an isolated pair of neutral Rb and Hg atoms, lowest electronic state found, relative to the separate atoms; scalar-relativistic CCSD(T) (remark: not checked against measurements); V(r = 1.1 Å): 168.6 eV; V(r = 1.2 Å): 111.4 eV; V(r = 1.3 Å): 75.16 eV; V(r = 1.4 Å): 51.57 eV; V(r = 1.5 Å): 35.93 eV; V(r = 1.6 Å): 25.43 eV
isolated system of one neutral manganese atom and one neutral germanium atom, lowest electronic state found, relative to the separated-atom limit; scalar-relativistic ωB97M-V (remark: not checked against measurements); V(r = 0.6 Å): 695.6 eV; V(r = 0.7 Å): 415.3 eV; V(r = 0.8 Å): 257.5 eV; V(r = 0.9 Å): 160.2 eV; V(r = 1 Å): 100.2 eV; V(r = 1.1 Å): 63.72 eV
isolated system of one neutral titanium atom and one neutral lead atom, lowest electronic state found, relative to the separated-atom limit; scalar-relativistic MP2 (remark: not checked against measurements; lacks spin-orbit coupling, which matters here); V(r = 1.8 Å): 5.888 eV; V(r = 2 Å): 0.889 eV; V(r = 2.2 Å): 0.066 eV
isolated system of one neutral argon atom and one neutral palladium atom, lowest electronic state found, relative to the separated-atom limit; scalar-relativistic r2SCAN (remark: not checked against measurements); V(r = 2 Å): 0.644 eV; V(r = 2.2 Å): -0.013 eV; V(r = 2.4 Å): -0.188 eV
isolated system of one neutral scandium atom and one neutral tin atom, lowest electronic state found, relative to the separated-atom limit; scalar-relativistic LDA (remark: not checked against measurements); V(r = 1.2 Å): 70.72 eV; V(r = 1.3 Å): 47.01 eV; V(r = 1.4 Å): 30.96 eV; V(r = 1.5 Å): 19.85 eV; V(r = 1.6 Å): 12.43 eV; V(r = 1.8 Å): 4.054 eV
isolated system of one neutral lithium atom and one neutral argon atom, lowest electronic state found, relative to the separated-atom limit; scalar-relativistic ωB97M-V (remark: not checked against measurements); V(r = 2 Å): 0.603 eV; V(r = 2.2 Å): 0.363 eV; V(r = 2.4 Å): 0.250 eV; V(r = 2.6 Å): 0.184 eV; V(r = 2.8 Å): 0.139 eV; V(r = 3 Å): 0.105 eV
isolated system of one neutral zinc atom and one neutral technetium atom, lowest electronic state found, relative to the separated-atom limit; scalar-relativistic MP2 (remark: not checked against measurements); V(r = 0.7 Å): 585.0 eV; V(r = 0.8 Å): 342.9 eV; V(r = 0.9 Å): 210.9 eV; V(r = 1 Å): 133.0 eV; V(r = 1.1 Å): 84.81 eV; V(r = 1.2 Å): 54.61 eV
isolated system of one neutral germanium atom and one neutral cesium atom, lowest electronic state found, relative to the separated-atom limit; scalar-relativistic r2SCAN (remark: not checked against measurements); V(r = 0.3 Å): 10325.8 eV; V(r = 0.35 Å): 6999.7 eV; V(r = 0.4 Å): 4886.9 eV; V(r = 0.45 Å): 3435.3 eV; V(r = 0.5 Å): 2489.3 eV; V(r = 0.6 Å): 1409.2 eV
isolated system of one neutral carbon atom and one neutral cesium atom, lowest electronic state found, relative to the separated-atom limit; scalar-relativistic LDA (remark: not checked against measurements); V(r = 0.45 Å): 937.7 eV; V(r = 0.5 Å): 699.1 eV; V(r = 0.6 Å): 402.3 eV; V(r = 0.7 Å): 245.1 eV; V(r = 0.8 Å): 157.1 eV; V(r = 0.9 Å): 103.2 eV
an isolated pair of neutral Mg and Pd atoms, lowest electronic state found, relative to the separate atoms; scalar-relativistic LDA (remark: not checked against measurements); V(r = 0.5 Å): 1057.2 eV; V(r = 0.6 Å): 598.5 eV; V(r = 0.7 Å): 358.9 eV; V(r = 0.8 Å): 224.5 eV; V(r = 0.9 Å): 143.1 eV; V(r = 1 Å): 91.18 eV
isolated system of one neutral boron atom and one neutral xenon atom, lowest electronic state found, relative to the separated-atom limit; scalar-relativistic LDA (remark: not checked against measurements); V(r = 0.45 Å): 806.8 eV; V(r = 0.5 Å): 609.9 eV; V(r = 0.6 Å): 357.8 eV; V(r = 0.7 Å): 220.0 eV; V(r = 0.8 Å): 142.4 eV; V(r = 0.9 Å): 95.81 eV
isolated system of one neutral calcium atom and one neutral copper atom, lowest electronic state found, relative to the separated-atom limit; scalar-relativistic MP2 (remark: not checked against measurements); V(r = 0.25 Å): 6610.8 eV; V(r = 0.3 Å): 4244.2 eV; V(r = 0.35 Å): 2866.1 eV; V(r = 0.4 Å): 2029.8 eV; V(r = 0.45 Å): 1486.4 eV; V(r = 0.5 Å): 1084.7 eV
an isolated pair of neutral F and Al atoms, lowest electronic state found, relative to the separate atoms; scalar-relativistic PBE0 (remark: not checked against measurements); V(r = 0.35 Å): 814.4 eV; V(r = 0.4 Å): 572.9 eV; V(r = 0.45 Å): 414.5 eV; V(r = 0.5 Å): 308.4 eV; V(r = 0.6 Å): 185.3 eV; V(r = 0.7 Å): 122.0 eV
isolated system of one neutral hydrogen atom and one neutral sulfur atom, lowest electronic state found, relative to the separated-atom limit; scalar-relativistic ωB97M-V (remark: not checked against measurements); V(r = 0.6 Å): 33.38 eV; V(r = 0.7 Å): 17.36 eV; V(r = 0.8 Å): 7.861 eV; V(r = 0.9 Å): 2.289 eV; V(r = 1 Å): -0.907 eV; V(r = 1.1 Å): -2.653 eV
an isolated pair of neutral Ru and La atoms, lowest electronic state found, relative to the separate atoms; scalar-relativistic r2SCAN (remark: not checked against measurements; r2SCAN's free La atom has a configuration that isn't the lowest in CCSD(T)); V(r = 1.1 Å): 152.4 eV; V(r = 1.2 Å): 90.72 eV; V(r = 1.3 Å): 52.68 eV; V(r = 1.4 Å): 29.09 eV; V(r = 1.5 Å): 14.41 eV; V(r = 1.6 Å): 5.332 eV
isolated neutral Mo–Mo diatomic system, lowest electronic state found, relative to the separated-atom limit; scalar-relativistic Hartree-Fock (remark: not checked against measurements); V(r = 1.3 Å): 40.64 eV; V(r = 1.4 Å): 24.96 eV; V(r = 1.5 Å): 15.71 eV; V(r = 1.6 Å): 10.17 eV; V(r = 1.8 Å): 4.932 eV; V(r = 2 Å): 2.739 eV